DFT results

| Compound | Space group | System | Functional | Remark | Formation energy [eV] |
|---|---|---|---|---|---|
| ordered Sn0.5Ge0.5In2Se4 | R3m | neutral missing In atom (VIn) (6-fold site), relative to the pure elements, supercell of 28 atoms | r2SCAN | doubtful: it includes the strain energy of another functional's geometry | 1.10 |
| ordered PbS0.625Se0.375 | P-1 | neutral Pb antisite on the Se site (PbSe) (site 2 of 2), relative to the pure elements, supercell of 32 atoms | PBEsol | doubtful | 2.79 |
| InN2Ti3 | P6_3/mmc | neutral missing N atom (VN), relative to the pure elements, supercell of 48 atoms | HSE06 | doubtful: it includes the strain energy of another functional's geometry | 3.38 |
| Hf3N6VZr2 | P4mm | neutral missing N atom (Va_N) (site 4 of 6), relative to the pure elements, supercell of 48 atoms | r2SCAN | not the ground state | 3.93 |
| ordered Rb2S0.5Se0.5 | P4/mmm | neutral missing S atom (VS), relative to the pure elements, supercell of 48 atoms | HSE06 | - | 3.91 |
| Cd3Mg3S4Te2 | Cm | neutral Mg interstitial (Mg_i), relative to the pure elements, supercell of 36 atoms | r2SCAN+D3(BJ) | doubtful: it includes the strain energy of another functional's geometry | 0.96 |
| Bi4CdGa4S | Cm | neutral missing Bi atom (VBi) (site 4 of 4), relative to the pure elements, supercell of 30 atoms | PET-OMat-S (machine-learned potential) | - | 1.69 |
| Pt3S3SeTe2 | P3m1 | neutral Li in an interstitial position (Li_i), relative to the pure elements, supercell of 36 atoms | rVV10 | - | -0.91 |
| Ru2Sn3Ti3 | P-62m | neutral Ru antisite on the Ti site (RuTi), relative to the pure elements, supercell of 24 atoms | HSE06 | doubtful: it includes the strain energy of another functional's geometry | 1.79 |
| HKO | P2_1/c | neutral He in an interstitial position (He_i), relative to the pure elements, supercell of 24 atoms | PBEsol | - | 0.51 |
| CaCu6Sb4 | P3 | neutral missing Sb atom (VSb) (7-fold site), relative to the pure elements, supercell of 33 atoms | HSE06 | doubtful: it includes the strain energy of another functional's geometry | 0.21 |
| NTi3Zr | Pm-3m | neutral Zr antisite on the Ti site (ZrTi), relative to the pure elements, supercell of 40 atoms | SG4 | doubtful: it includes the strain energy of another functional's geometry | 0.07 |
| AlC4Nb2Ti | P-1 | neutral Al antisite on the Nb site (AlNb), relative to the pure elements, supercell of 32 atoms | r2SCAN | - | 2.36 |
| AcNa2Se4Y | P2/m | neutral missing Ac atom (VAc), relative to the pure elements, supercell of 32 atoms | HSE06 | doubtful: it includes the strain energy of another functional's geometry | 9.55 |
| Ag4In8Sr | C2/m | neutral Ag antisite on the In site (AgIn) (10-fold site), relative to the pure elements, supercell of 26 atoms | r2SCAN | - | -0.27 |
| Cs2GeSe4 | P-1 | neutral Se antisite on the Ge site (SeGe), relative to the pure elements, supercell of 28 atoms | WC | doubtful: it includes the strain energy of another functional's geometry | 1.88 |